{"formula": "RuO3* → RuO2* + O* on Ru(10-15)", "xc": "harmonic transition-state theory on r2SCAN+rVV10//rev-vdW-DF2", "remark": "the same calculation in rev-vdW-DF2 missed its lab check on barriers; the barrier may be too low, as DFT didn't follow the whole path", "log10(kf/s⁻¹) at 200 °C": 11.4, "log10(kf/s⁻¹) at 300 °C": 11.7, "log10(kf/s⁻¹) at 400 °C": 11.9, "log10 of the backward rate constant in site⁻¹ s⁻¹ at 300 °C and unit coverages": 2.0, "log10 of the reactive sticking coefficient at 300 °C": 0.0}